Crystal; Space group; System; Theory; Shortest Br-Al distance [Å]; Shortest Br-Ti distance [Å]; Shortest Br-N distance [Å]; Distance of Br from the nearest ideal N site (a vacated one) [Å]
AlTiN2; I4_1/amd; Br interstitial (Br_i), most stable site, Br takes a site of N and pushes that atom out, Br next to 3 Al and 3 Ti and 8 N, host N displaced off the lattice sites; r²SCAN; 2.31; 2.36; 2.82; 0.09